Crystal	System	Theory	Remark	Result
acac loss from adsorbed Ru(acac)2(CO)2, giving Ru(acac)(CO)2* and acac*, over Ru(0001) at a precoverage of 15.7 Zn atoms per nm²	1.59 nm² cell, acac: acetylacetonate	optB88-vdW//rev-vdW-DF2	the same calculation in rev-vdW-DF2 missed its lab check on clean surfaces' barriers; DFT didn't follow the whole path	activation barrier from the adsorbed reactant 0.96 eV; energy of the transition state relative to the gas-phase reactant 0.28 eV
the reaction Ir(cod)(Cp)* → Ir(Cp)* + cod* on Ir(211)	cod: 1,5-cyclooctadiene	optB88-vdW//rev-vdW-DF2	the same calculation in rev-vdW-DF2 missed its lab check; an adsorbate's ring lies on the surface, and has nearly left its metal; the barrier may be far too high, as the path may not begin at the reactant's lowest pose; only an estimate, as no saddle converged	activation barrier from the adsorbed reactant 4.71 eV
the reaction CH3NCH* → CH3NC* + H* on Al/Ru-terminated RuAl(110)	-	optB88-vdW//rev-vdW-DF2	the same calculation in rev-vdW-DF2 missed its lab check	activation barrier from the adsorbed reactant 0.76 eV
decomposition of adsorbed CCHCHCHC to adsorbed CHCHC and adsorbed CHC on Rh(211) with 5.6 preadsorbed O atoms per nm²	lateral cell area: 1.07 nm²	r2SCAN+rVV10//rev-vdW-DF2	the same calculation in rev-vdW-DF2 missed its lab check on clean surfaces' barriers; the layer rearranges into a higher form than its reference, and a lower one may exist; the search may have missed a lower arrangement of the layer; the slab's lower magnetic state isn't used	activation barrier from the adsorbed reactant 1.69 eV; reverse activation barrier from the separately adsorbed products 0.94 eV; energy of the transition state less that on the clean surface, both relative to the gas 1.16 eV
adsorbed (CH3)2NNH2 splitting into adsorbed N(CH3)2 and NH2 on Mo(110) predosed with 1.7 PhEt per nm²	1.75 nm² cell, PhEt: ethylbenzene	r2SCAN+rVV10//rev-vdW-DF2	the same calculation in rev-vdW-DF2 missed its lab check on clean surfaces' barriers; the search may have missed a lower arrangement of the layer	activation barrier from the adsorbed reactant 0.51 eV
reaction Al(acac)I* → Al(acac)* + I* on Al-terminated NiAl(100)	acac: acetylacetonate	optB88-vdW//rev-vdW-DF2	the same calculation in rev-vdW-DF2 missed its lab check; close to its periodic image, so may depend on the cell's size	activation barrier from the adsorbed reactant 0.50 eV
the reaction MoO2Br2* → MoOBr2* + O* on Si-terminated tetragonal MoSi2(112) precovered with 16.9 Si per nm²	1.24 nm² cell	rev-vdW-DF2	this method missed its lab check on clean surfaces' barriers; the surface itself rearranges; the layer rearranges into a lower form than its reference; the layer has a lower arrangement that the search missed; the barrier may be too high, as the path starts above the reactants' lowest state; counts from the reactant's rearranged layer; the top may be too high, as its layer is in a higher form than the reactant's	activation barrier from the adsorbed reactant 0.47 eV
surface reaction CHCHCHCHCHC_ads → CHCCHCHCHC_ads + H_ads on single-crystal Pt(111)	-	r2SCAN+rVV10//rev-vdW-DF2	the same calculation in rev-vdW-DF2 missed its lab check	activation barrier from the adsorbed reactant 1.10 eV
CH2NH2* → CH2* + NH2* on the Sc/Si-terminated ScSi(010) surface (lattice parameters c < a < b)	-	optB88-vdW//rev-vdW-DF2	the same calculation in rev-vdW-DF2 missed its lab check	activation barrier from the adsorbed reactant 1.16 eV
reaction Cu(CF3C(O)CC(CF3)O)(cod)* → Cu(cod)* + CF3C(O)CC(CF3)O* on Al-terminated θ-CuAl2(001)	cod: 1,5-cyclooctadiene	optB88-vdW//rev-vdW-DF2	the same calculation in rev-vdW-DF2 missed its lab check	activation barrier from the adsorbed reactant 0.14 eV
reaction cyclo[C(CH)CCCHCH]* → CHCCHCHCC* on Al-terminated D023-ZrAl3(110)	-	rev-vdW-DF2	this method missed its lab check	activation barrier from the adsorbed reactant 1.62 eV
the reaction CH3O* → HCHO* + H* on Si/Ti-terminated Ti5Si3(0001)	-	rev-vdW-DF2	this method missed its lab check; the program warned about an electronic state	activation barrier from the adsorbed reactant 0.90 eV